Computed values

Calculations on SrCO3 (R32) with PBEsol (remark: doubtful) yield a hole effective mass (harmonic mean over directions) of 2.576 m₀.
With rSCAN, we obtain for ZrMoWO8 (Cm) (remark: doubtful) a hole effective mass (harmonic mean over directions) of 1.972 m₀.
Calculations on ScGa2F9 (P-3m1) with PBEsol (remark: doubtful: two programs disagree under PBEsol) yield a hole effective mass (harmonic mean over directions) of 2.867 m₀, a Poisson's ratio from the Hill-averaged bulk and shear moduli of 0.300 and a polycrystalline longitudinal sound velocity of 7.244 km/s.
Calculations on a sheet of Sr2ZnO2I2 (I4/mmm) (3 layers) with EV93 yield a hole effective mass (harmonic mean over directions) of 0.511 m₀.